{"compound": "tetragonal Mn2CrAl", "space_group": "P4/mmm", "method": "r²SCAN", "free-carrier plasma energy without interband screening [eV]": 4.35, "minimum unscreened ħω_p over polarizations [eV]": 3.66, "lowest plasmon excitation energy [eV]": 16.04, "absorptance averaged over the solar spectrum in the opaque limit [%]": 46, "visible transmittance T_vis at a film thickness of 10 nm [%]": 26, "hyperbolic spectral bandwidth Δ(ħω) [eV]": 0.00}